Simulation summary

An ordered monolayer of the phosphonic acid C11H25O3P (R-PO(OH)2 → RPO3H* + ½ H2, R = undecyl) on pristine Cu(100) (packing density 4.51 molecules/nm², 2 per supercell) was studied in BEEF-vdW on rev-vdW-DF2 geometries (remark: this kind of calculation missed its lab check; such changes were mostly too negative), where its ΔΦ equals -0.68 eV.
A C atom (in C7H9; bonded to 3 H and C) of the adsorbed product of the step Ru(EtCp)2 → Ru(EtCp)* + EtCp* on Ru(0001), with a quarter layer of O in hcp hollows (2×2) (coverage 0.99 per nm²) was studied in r²SCAN ΔSCF on r²SCAN+rVV10 geometries (remark: its lab check passed, but had no case like this; the product may have lower forms; the hole is probably overscreened in this small cell), where its C 1s XPS peak position on a Fermi-referenced binding-energy scale calibrated with one measured line equals 285.31 eV.
an isolated cobalt atom adsorbed on pristine monoclinic HfO2(-111) (before reaction with the surface) was studied in HSE06+D3(BJ)//r²SCAN+rVV10 (remark: the same calculation in r2SCAN+rVV10 missed its lab check; rests on an intact structure that is metastable against reacting with the surface), where its energy gain on adsorption of an isolated atom, E(slab) + E(free atom) − E(adatom/slab) equals 1.53 eV.
H adatom on clean NiAl(110) (adsorbate density 1.08 nm^-2) was studied in rev-vdW-DF2 (remark: the same calculation in r2SCAN+rVV10 missed its lab check), where its adsorption energy, negative when adsorption is favourable equals -2.73 eV and its adsorption energy per half H2 molecule consumed, free H2 as reference equals -0.30 eV.